NaLi$_{2}$NbO$_{4}$ [No. 62]
functional: HSE06
calculated electronic band gap: 6.34 eV

α-cristobalite GeO$_{2}$
functional: HSE06
calculated electronic band gap: 5.45 eV
lab value: GeO2 (rutile, P42/mnm): band gap 4.68 eV

Cd$_{3}$AsCl$_{3}$ [No. 62]
functional: r2SCAN+rVV10
calculated electronic band gap: 1.93 eV

NbSiSb [No. 129]
functional: r2SCAN+rVV10
calculated electronic band gap: 0.00 eV